Calculated properties

Compound	System	Theory	Remark	Result
amorphous Si3N4 film surface with NH2 and NH site densities of 4.3 and 4.3 nm⁻², respectively	reaction [C6H5O]* + MoO2Cl2 → Cl* + [C6H5O]MoO2Cl at a full inhibitor layer of phenol (bound by phenol → C6H5O* + H*; 1.7 per nm²), less one molecule per cell,, 1.16 nm² surface unit cell, gas-phase pressure of 10 Pa	transition-state theory on r²SCAN+rVV10	not checked against measurements; its edge-sharing tetrahedra may be unusually reactive; one patch of a glass that a learned potential made; the slab has a lower form; with estimated vibrations	log10 of the pre-exponential factor for the reaction from the adsorbed state in s⁻¹ at 400 °C 13.2; log10 of the first-order rate constant for reaction of the adsorbed species, in s⁻¹, at 400 °C -3.0
amorphous SiO2 film surface with an areal OH density of 4.1/nm²	reaction O-[C6H15Si]* + HfCp(NMe2)3 → O-Hf(C5H5)(NMe2)2* + [C6H15Si]NMe2 (HfCp(NMe2)3 = (cyclopentadienyl)tris(dimethylamido)hafnium) at a full inhibitor layer of butyl(dimethylamino)dimethylsilane (bound by SiMe2(nBu)(NMe2) + H* → SiC6H15* + C2H7N; 2.1 per nm²), 1.45 nm² surface unit cell, gas-phase pressure of 10 Pa	transition-state theory on r²SCAN+rVV10	not checked against measurements; a higher saddle may lie on the way; from a constrained structure, not a true saddle; one patch of a glass that a learned potential made; the slab has a lower form; with estimated vibrations	log10 of the pre-exponential factor for the reaction from the adsorbed state in s⁻¹ at 250 °C 10.9; log10 of the first-order rate constant for reaction of the adsorbed species, in s⁻¹, at 250 °C -18.1
pristine Mo(110)	reaction MoO2(acac)2 → MoO(acac)2* + O* (MoO2(acac)2 = bis(acetylacetonato)dioxomolybdenum) at a full inhibitor layer of bis(dimethylamino)dimethylsilane (bound by SiMe2(NMe2)2 → SiC6H17N2* + ½ H2; 2.0 per nm²), 1.54 nm² surface unit cell, gas-phase pressure of 10 Pa	transition-state theory on r²SCAN+rVV10	not checked against measurements; from a constrained structure, not a true saddle; the adsorbed precursor is ionized, so this holds only at about one per cell; the inhibitors move aside, over an unknown barrier; the rate leaves out the wait in a deeper state, so may be far too fast; the top may be a constrained point on the way into the layer; with estimated vibrations	log10 of the pre-exponential factor for the reaction from the adsorbed state in s⁻¹ at 250 °C 12.1; log10 of the first-order rate constant for reaction of the adsorbed species, in s⁻¹, at 250 °C 0.8
pristine Ru(0001)	reaction [C3H9OSi]* + Hf(NMe2)4 → NMe2* + [C3H9OSi]Hf(NMe2)3* (Hf(NMe2)4 = tetrakis(dimethylamido)hafnium) at a full inhibitor layer of methoxytrimethylsilane (bound by SiMe3(OMe) → SiC4H11O* + ½ H2; 2.5 per nm²), less one molecule per cell,, 1.57 nm² surface unit cell, gas-phase pressure of 10 Pa	transition-state theory on r²SCAN+rVV10	not checked against measurements; from a constrained structure, not a true saddle; with estimated vibrations	log10 of the pre-exponential factor for the reaction from the adsorbed state in s⁻¹ at 250 °C 13.1; log10 of the first-order rate constant for reaction of the adsorbed species, in s⁻¹, at 250 °C -3.2
clean TiN (100) facet	reaction Mo(MeCp)(CO)2(NO) → O* + C8H7MoNO2* (Mo(MeCp)(CO)2(NO) = dicarbonyl(methylcyclopentadienyl)(nitrosyl)molybdenum) at a full inhibitor layer of acetic acid (bound by AcOH → C2H3O2* + ½ H2; 5.6 per nm²), 1.78 nm² surface unit cell, gas-phase pressure of 10 Pa	transition-state theory on r²SCAN+rVV10	not checked against measurements; from a constrained structure, not a true saddle; the top may be a constrained point on the way into the layer; with estimated vibrations	log10 of the pre-exponential factor for the reaction from the adsorbed state in s⁻¹ at 250 °C 10.5; log10 of the first-order rate constant for reaction of the adsorbed species, in s⁻¹, at 250 °C -23.4
pristine Cu(111)	reaction Hf(OtBu)4 → Hf(OtBu)3* + OtBu* (Hf(OtBu)4 = tetrakis(tert-butoxo)hafnium) at a full inhibitor layer of butylphosphonic acid (bound by BuPO3H2 → PC4H10O3* + ½ H2; 5.4 per nm²), less one molecule per cell,, 1.48 nm² surface unit cell, gas-phase pressure of 10 Pa	transition-state theory on r²SCAN+rVV10	not checked against measurements; a surface atom is drawn up, over an unknown barrier; from a constrained structure, not a true saddle; the inhibitors move aside, over an unknown barrier; the reference layer relaxed to a lower form; with estimated vibrations	log10 of the pre-exponential factor for the reaction from the adsorbed state in s⁻¹ at 250 °C 12.7; log10 of the first-order rate constant for reaction of the adsorbed species, in s⁻¹, at 250 °C -23.6
amorphous Al2O3 film surface with an areal OH density of 7.2/nm²	reaction O-[C4H12NSi]* + MoO2Br2 → O-MoOBr2(O[C4H12NSi])* at a full inhibitor layer of bis(dimethylamino)dimethylsilane (bound by SiMe2(NMe2)2 + H* → SiC4H12N* + C2H7N; 1.8 per nm²), less one molecule per cell,, 1.11 nm² surface unit cell, gas-phase pressure of 10 Pa	transition-state theory on r²SCAN+rVV10	not checked against measurements; an unconfirmed saddle; one patch of a glass that a learned potential made; other bonds change too; the slab has a lower form; with estimated vibrations	log10 of the pre-exponential factor for the reaction from the adsorbed state in s⁻¹ at 400 °C 13.2; log10 of the first-order rate constant for reaction of the adsorbed species, in s⁻¹, at 400 °C 1.6
pristine W(110)	reaction Hf(OtBu)4 → C16H35HfO4* + H* (by C-H scission; Hf(OtBu)4 = tetrakis(tert-butoxo)hafnium) at a full inhibitor layer of butylphosphonic acid (bound by BuPO3H2 → PC4H10O3* + ½ H2; 5.4 per nm²), less one molecule per cell,, 1.48 nm² surface unit cell, gas-phase pressure of 10 Pa	transition-state theory on r²SCAN+rVV10	not checked against measurements; from a constrained structure, not a true saddle; the reference layer relaxed to a lower form; with estimated vibrations	log10 of the pre-exponential factor for the reaction from the adsorbed state in s⁻¹ at 250 °C 9.7; log10 of the first-order rate constant for reaction of the adsorbed species, in s⁻¹, at 250 °C -32.3
amorphous HfO2 film surface with an areal OH density of 6.7/nm²	reaction O-[C3H9Si]* + Hf(MeCp)2Me(OMe) → O-Hf(MeCp)2(OMe)* + [C3H9Si]Me (Hf(MeCp)2Me(OMe) = methoxo(methyl)bis(methylcyclopentadienyl)hafnium) at a full inhibitor layer of (dimethylamino)trimethylsilane (bound by SiMe3(NMe2) + H* → SiC3H9* + C2H7N; 2.5 per nm²), 1.19 nm² surface unit cell, gas-phase pressure of 10 Pa	transition-state theory on r²SCAN+rVV10	not checked against measurements; a higher saddle may lie on the way; a spectator ligand has slipped on or left its metal; an unconfirmed saddle; one patch of a glass that a learned potential made; with estimated vibrations	log10 of the pre-exponential factor for the reaction from the adsorbed state in s⁻¹ at 250 °C 10.8; log10 of the first-order rate constant for reaction of the adsorbed species, in s⁻¹, at 250 °C -24.2